Computed values

At the r²SCAN level, the In$_{Hf}$-F$_{O}$ associate in monoclinic hafnium dioxide (P2$_1$/c, No. 14) (charge state -2, at the O site coordinated by 3 Hf at 2.04–2.14 Å) (remark: such values missed their lab check) shows an initial-state O 1s binding-energy shift from the perfect crystal (one atom 4.1 Å from the defect's centre, the higher in value of 2 sorts there) of -0.50 eV. According to r²SCAN, the H$_{i}$-Mg$_{Al}$ associate in rhombohedral lanthanum aluminum oxide (R$\bar{3}$c, No. 167) (net charge 0 e) (remark: such values missed their lab check) has an initial-state O 1s binding-energy shift from the perfect crystal (one atom 1.3 Å from the defect's centre) of 1.61 eV, an initial-state O 1s binding-energy shift from the perfect crystal (one atom 1.6 Å from the defect's centre) of -0.02 eV, an initial-state O 1s binding-energy shift from the perfect crystal (one atom 2.1 Å from the defect's centre) of -0.37 eV, an initial-state O 1s binding-energy shift from the perfect crystal (one atom 2.2 Å from the defect's centre) of -0.34 eV, an initial-state O 1s binding-energy shift from the perfect crystal (one atom 2.5 Å from the defect's centre) of -0.34 eV and an initial-state O 1s binding-energy shift from the perfect crystal (one atom 2.7 Å from the defect's centre) of -0.29 eV. At the r²SCAN level, the Y$_{La}$-Ge$_{La}$ associate in hexagonal lanthanum(III) oxide (P$\bar{3}$m1, No. 164) (net charge +1 e) (remark: such values missed their lab check) shows an initial-state O 1s binding-energy shift from the perfect crystal (one atom 4.4 Å from the defect's centre) of -0.27 eV, an initial-state O 1s binding-energy shift from the perfect crystal (one atom 5.0 Å from the defect's centre) of 0.01 eV and an initial-state O 1s binding-energy shift from the perfect crystal (one atom 5.2 Å from the defect's centre) of -0.27 eV. At the r²SCAN level, La on Zr's site next to Ta on Zr's site in monoclinic ZrO2 (P21/c) (charge 0) (remark: such values missed their lab check) shows an initial-state O 1s binding-energy shift from the perfect crystal (one atom 3.1 Å from the defect's centre) of -0.05 eV, an initial-state O 1s binding-energy shift from the perfect crystal (one atom 3.3 Å from the defect's centre) of -0.20 eV, an initial-state O 1s binding-energy shift from the perfect crystal (one atom 3.4 Å from the defect's centre) of 0.26 eV, an initial-state O 1s binding-energy shift from the perfect crystal (one atom 3.6 Å from the defect's centre) of -0.20 eV, an initial-state O 1s binding-energy shift from the perfect crystal (one atom 3.8 Å from the defect's centre) of 0.30 eV and an initial-state O 1s binding-energy shift from the perfect crystal (one atom 4.1 Å from the defect's centre) of -0.26 eV. At the r²SCAN level, a vacancy of O next to interstitial H in HfSiO4 (I41/amd) (charge +1) (remark: such values missed their lab check; the H fills the vacancy) shows an initial-state O 1s binding-energy shift from the perfect crystal (one atom 4.2 Å from the defect's centre) of 0.64 eV and an initial-state O 1s binding-energy shift from the perfect crystal (mean over 2 atoms 4.3 Å from the defect's centre) of 0.46 eV. According to r²SCAN, the N$_{O}$-Al$_{Y}$ associate in cubic yttrium(III) oxide (charge state -1, at the Y site coordinated by 6 O at 2.25–2.33 Å) (remark: such values missed their lab check) has an initial-state O 1s binding-energy shift from the perfect crystal (one atom 2.3 Å from the defect's centre) of -0.15 eV, an initial-state O 1s binding-energy shift from the perfect crystal (one atom 2.4 Å from the defect's centre) of -0.13 eV, an initial-state O 1s binding-energy shift from the perfect crystal (one atom 2.6 Å from the defect's centre) of -0.17 eV, an initial-state O 1s binding-energy shift from the perfect crystal (mean over 2 atoms 2.8 Å from the defect's centre) of -0.79 eV, an initial-state O 1s binding-energy shift from the perfect crystal (mean over 2 atoms 3.6 Å from the defect's centre) of -0.30 eV and an initial-state O 1s binding-energy shift from the perfect crystal (one atom 3.8 Å from the defect's centre) of -0.30 eV. According to r²SCAN, the O$_{i}$-Zr$_{Ga}$ associate in monoclinic gallia (+1 charge state, on the gallium site coordinated by 6 O at 1.94 to 2.07 Å and the oxygen site coordinated by 3 Ga at 1.84 to 1.94 Å) (remark: such values missed their lab check) has an initial-state O 1s binding-energy shift from the perfect crystal (one atom 1.1 Å from the defect's centre) of 2.28 eV, an initial-state O 1s binding-energy shift from the perfect crystal (one atom 1.5 Å from the defect's centre) of 2.68 eV, an initial-state O 1s binding-energy shift from the perfect crystal (one atom 2.2 Å from the defect's centre, the lower in value of 2 sorts there) of 0.34 eV, an initial-state O 1s binding-energy shift from the perfect crystal (one atom 2.2 Å from the defect's centre, the higher in value of 2 sorts there) of 0.59 eV, an initial-state O 1s binding-energy shift from the perfect crystal (one atom 2.6 Å from the defect's centre) of 0.41 eV and an initial-state O 1s binding-energy shift from the perfect crystal (one atom 2.7 Å from the defect's centre) of 0.49 eV. At the r²SCAN level, N on O's site next to Sr on Hf's site in HfZrO4 (Pc) (polar orthorhombic phase, Hf and Zr in alternate (001) planes, charge +1, on the O site with 2 Hf at 2.04 to 2.13 Å and 1 Zr at 2.17 Å) (remark: such values missed their lab check) shows an initial-state O 1s binding-energy shift from the perfect crystal (one atom 1.9 Å from the defect's centre) of 2.26 eV, an initial-state O 1s binding-energy shift from the perfect crystal (one atom 2.6 Å from the defect's centre) of 2.49 eV, an initial-state O 1s binding-energy shift from the perfect crystal (one atom 2.8 Å from the defect's centre, the lower in value of 2 sorts there) of -0.29 eV, an initial-state O 1s binding-energy shift from the perfect crystal (one atom 2.8 Å from the defect's centre, the higher in value of 2 sorts there) of 0.34 eV, an initial-state O 1s binding-energy shift from the perfect crystal (one atom 2.9 Å from the defect's centre) of 0.38 eV and an initial-state O 1s binding-energy shift from the perfect crystal (one atom 3.0 Å from the defect's centre) of -0.16 eV. At the r²SCAN level, the Mg$_{Zn}$-Ag$_{Zn}$ associate in zinc(II) oxide (ZnO) (net charge -1 e) (remark: such values missed their lab check) shows an initial-state O 1s binding-energy shift from the perfect crystal (one atom 1.3 Å from the defect's centre) of -1.24 eV, an initial-state O 1s binding-energy shift from the perfect crystal (one atom 2.2 Å from the defect's centre) of -0.55 eV, an initial-state O 1s binding-energy shift from the perfect crystal (mean over 2 atoms 2.8 Å from the defect's centre) of -0.94 eV, an initial-state O 1s binding-energy shift from the perfect crystal (one atom 3.1 Å from the defect's centre) of -0.58 eV, an initial-state O 1s binding-energy shift from the perfect crystal (one atom 3.2 Å from the defect's centre) of -0.58 eV and an initial-state O 1s binding-energy shift from the perfect crystal (one atom 3.8 Å from the defect's centre) of -0.84 eV. At the r²SCAN level, the V$_{O}$-Mg$_{Sc}$ associate in C-type scandium(III) oxide (charge state +1, at the Sc site coordinated by 6 O at 2.08–2.16 Å) (remark: such values missed their lab check) shows an initial-state O 1s binding-energy shift from the perfect crystal (mean over 2 atoms 2.0 Å from the defect's centre) of 0.14 eV, an initial-state O 1s binding-energy shift from the perfect crystal (one atom 2.4 Å from the defect's centre) of -0.08 eV, an initial-state O 1s binding-energy shift from the perfect crystal (one atom 2.6 Å from the defect's centre) of -0.15 eV, an initial-state O 1s binding-energy shift from the perfect crystal (one atom 3.0 Å from the defect's centre) of -0.13 eV, an initial-state O 1s binding-energy shift from the perfect crystal (one atom 3.1 Å from the defect's centre) of 0.41 eV and an initial-state O 1s binding-energy shift from the perfect crystal (one atom 3.2 Å from the defect's centre) of 0.58 eV. At the r²SCAN level, the Zn$_{Cu}$-Cl$_{O}$ associate in cuprite (dicopper oxide) (net charge 0 e) (remark: such values missed their lab check) shows an initial-state O 1s binding-energy shift from the perfect crystal (one atom 3.5 Å from the defect's centre) of 0.03 eV, an initial-state O 1s binding-energy shift from the perfect crystal (one atom 4.1 Å from the defect's centre) of -0.36 eV, an initial-state O 1s binding-energy shift from the perfect crystal (one atom 4.2 Å from the defect's centre, the lower in value of 2 sorts there) of -0.41 eV and an initial-state O 1s binding-energy shift from the perfect crystal (one atom 4.2 Å from the defect's centre, the higher in value of 2 sorts there) of 0.32 eV.